r²SCAN ΔSCF on r²SCAN+rVV10 geometries predicts that a surface Cu atom (bonded to 9 Cu, and to C of the adsorbate; 0.1 Å above the adsorbate-free surface's top heavy atom; one of 3 alike) beside the adsorbed product of the step Mo(CO)6 → Mo(CO)5* + CO* on adsorbate-free Cu(111) (at a coverage of 1.14/nm²) (remark: its lab check passed, but had no case like this; the product may have lower forms) has a Cu 2p3/2 core-electron binding energy (CEBE) from EF on a scale anchored to one measured line of 933.01 eV, an EB(Cu 2p3/2) − EB(substrate Cu 2p3/2) of 0.20 eV, a Cu 2p3/2 XPS shift due to initial-state effects, measured from the substrate's own peak of 0.25 eV and a ΔBE_final(Cu 2p3/2) vs. substrate peak of -0.05 eV.